Computed values

With HSE06, we obtain for Pb<sub>3</sub>P<sub>2</sub>O<sub>8</sub> (space group C2/m) a calculated energy band gap of 4.6 eV.